DFT results

Within DFT-r2SCAN, K₈Sr₈PbSn₇HCl₃₈F (P1, No. 1) is found to have a G of 12 GPa and a Young's modulus E of 30 GPa. Within r2SCAN+rVV10, Sr₂Ga₂Ge₂O (P6₃/mmc, No. 194) is found to have a G of 46 GPa and a Young's modulus E of 110 GPa.